Simulation summary

According to DFT-r2SCAN, ThCr2Si2 (No. 139) has an interband ε2 (3 eV) of 16 and an interband ε2 (5 eV) of 10.
According to r2SCAN+U, BaYNiO4 (No. 107) has an interband ε2 (3 eV) of 1.3 and an interband ε2 (5 eV) of 1.6.